Task: estimate the HSE06 ΔSCF on r2SCAN+rVV10 geometries result for a Hf atom (in C8H20HfN2; bonded to 2 N, and to 2 O of the surface) of the adsorbed product of the step O-Hf(NEt2)3* + H → O-Hf(NEt2)2* + HNEt2 (earlier: Hf(NEt2)4 binds at O-H and loses NEt2 as HNEt2) on hydroxylated α-cristobalite SiO2(101) (single silanols, 4.9 OH/nm²) (0.61 nm⁻² coverage) (remark: its lab check passed, but had no case like this; its calibration, in a metal, may not carry over; the product may have lower forms; about the mean of a spin-split line; less sure for a transition metal in a compound).
Answer: Hf 4f7/2 binding energy (referenced to the vacuum level of the adsorbate-free surface, calibrated to one measured line) 20.39 eV

Q: What does optB88-vdW//rev-vdW-DF2 give for O3 on CH2CHCH2-precovered Rh(211) (2.8 CH2CHCH2/nm²) (supercell area of 1.07 nm²) (remark: the same calculation in rev-vdW-DF2 missed its lab check on clean surfaces; an adsorbed state may be short-lived; it may split as it lands)?
A: The Ead (negative = bound) is -2.88 eV and the adsorption energy difference from the bare surface (positive if weaker) is 0.25 eV.

Q: What does DD-PBE0 on HSE06 geometries give for Li_i-Mn_Ga in GaN (charge +1, spin 2, about C1 symmetry, nucleus: Ga with 4 N at 1.93 to 1.96 Å, 3.01 Å from the atom with the most spin) (remark: the sign means little, as η is near 1)?
A: The CQ(⁶⁹Ga) is -7.47 MHz.

Q: What does r2SCAN molecular dynamics give for the recoil ejection of HfBr2 from the surface of initially bare monoclinic HfO2(-111), then modified (O replaced by 2 Br: 3.1 per nm²) (kick along the outward normal to the group HfBr2 as a whole with ligands that it shared with its neighbours, which has 4 Hf-O and 3 Br-Hf bonds to the surface and whose Hf lies 2.50 Å below the highest atom, 1.31 nm² cell at 0 K, one trajectory after a recoil of 30.62 eV, the departing fragment being the kicked atoms with any ligands that hung on them, less any that have broken away)?
A: The sum of the atomic-sphere magnetic moments of the departing fragment at 114 fs is 0.00 μB, the sum of the atomic-sphere magnetic moments of the departing fragment at 137.74 fs is 0.00 μB, the sum of the atomic-sphere magnetic moments of the departing fragment at 168.04 fs is 0.00 μB, the sum of the atomic-sphere magnetic moments of the departing fragment at 197.65 fs is 0.00 μB, the sum of the atomic-sphere magnetic moments of the departing fragment at 233.07 fs is 0.00 μB and the sum of the atomic-sphere magnetic moments of the departing fragment at 271.27 fs is 0.00 μB.

Q: What does r2SCAN+rVV10 give for perovskite SrTiO3 with 2 Er substituting for Ti and 1 O vacancy per 8 formula units (lowest-energy configuration found, zero stress, space group P1) (remark: not checked against measurements)?
A: The average distance from Sr to its bonded neighbors is 2.698 angstrom, the shortest Sr–ligand distance is 2.480 angstrom, the effective coordination number of Sr is 8.9, the maximum strontium offset with respect to its site in the ideal structure is 0.24 angstrom, the average distance from Ti to its bonded neighbors is 1.912 angstrom and the shortest Ti–ligand distance is 1.833 angstrom.

Task: estimate the HSE06 ΔSCF on r2SCAN geometries result for an In atom (neighbours O at 2.05, 2.08, 2.12, 2.18 and 2.21 Å; nearest metal In at 3.03 Å; 2.67 Å from the defect) at interstitial H (charge +1; as a hydroxyl; nearest metals In at 2.6 Å, In at 2.7 Å, In at 2.7 Å, Zn at 2.9 Å and Ga at 2.9 Å) in amorphous In-Ga-Zn oxide (In:Ga:Zn = 5:1:6) (remark: not checked against measurements; a learned potential made the glass; includes a lasting rearrangement of the glass; without the cell's charged background, about 0.2 eV higher per unit of positive charge).
Answer: In 3d core-level shift (CLS) from the mean In binding energy in the pristine film -0.07 eV

Q: What does r2SCAN give for the C-F pair, with C interstitial and F substituting off-center for Ir, in Ir (Fm-3m) (supercell size: 108 sites) (remark: not checked against measurements; may include binding to the vacancy beside F; the interaction reaches far, so further shells and periodic images may matter; only an order of magnitude, with no vibrational entropy)?
A: The common logarithm of the equilibrium pair formation constant at 100 °C (pairs over the product of unbound solutes, each normalised per host atom, at infinite dilution) is 19.6 and the common logarithm of the equilibrium pair formation constant at 400 °C (pairs over the product of unbound solutes, each normalised per host atom, at infinite dilution) is 10.8.

Q: What does HSE06 give for the point defect Pt_Sn in rutile SnO2 (minimum-energy configuration at every charge state) (remark: not checked against measurements)?
A: The lowest eigenvalue of the elastic dipole tensor in charge state 0 (positive for lattice expansion) is -5.7 eV, the second-largest principal component of the elastic dipole tensor for charge state 0 (positive if the defect expands the lattice) is -4.5 eV and the maximum eigenvalue of the elastic dipole tensor Pij for q = 0 (positive = expansive) is -4.4 eV.